Computed values

Calculations on the third transition state in the aqueous cleavage of the Si-As bond of SiF3-AsH2 (a cluster model of arsenic-doped silicon) by HF2⁻ (3 further explicit waters, etchant at 1 mol/L, associative path; at this point: Si-As breaks and 2 H transfers) with B3LYP-D4/C-PCM yield a Si–As distance to the leaving group of 2.519 angstrom and an absolute value of the imaginary frequency of 950 cm-1.
With B3LYP-D4/C-PCM, we obtain for the first intermediate in the aqueous cleavage of the Si-As bond of SiH2(OH)-AsH2 (a cluster model of arsenic-doped silicon) by acid hydrolysis with H3O⁺ (3 further explicit waters, etchant at 1 mol/L, associative path; at this point: with the bond whole) a Si–As distance to the leaving group of 2.412 angstrom.